| Crystal | Method | Remark | 0 K thermochemical threshold energy [eV] |
|---|---|---|---|
| gas-phase dissociative ionization e⁻ + ZnH(OMe) → ZnH⁺ + OCH3 + 2 e⁻ | PBE0-D3(BJ)//ωB97X-D3(BJ) | not checked against measurements | 11.40 |